DFT results

[DFT (r2SCAN)] BaAu2Zn5 in Immm, orthorhombic: EFG tensor eigenvalue Vzz for Au = -10.2 ×10²¹ V/m², ηQ(Au) = 0.16
[DFT (r2SCAN)] Fr2NaAu2 in C2/c: EFG tensor eigenvalue Vzz for Au = -14.8 ×10²¹ V/m², ηQ(Au) = 0.62, absolute value of the nuclear quadrupole coupling constant of gold = 195 MHz, highest zero-field quadrupole resonance frequency of the Au nuclei = 104 MHz
[DFT (r2SCAN)] ThIrBC in P4/nmm: EFG tensor eigenvalue Vzz for Ir = 48.0 ×10²¹ V/m², ηQ(Ir) = 0.00
[DFT (r2SCAN)] LaPdAuIn in R3m, rhombohedral: EFG tensor eigenvalue Vzz for Au = 12.4 ×10²¹ V/m², ηQ(Au) = 0.00, absolute value of the nuclear quadrupole coupling constant of gold = 164 MHz, highest zero-field quadrupole resonance frequency of the Au nuclei = 81.8 MHz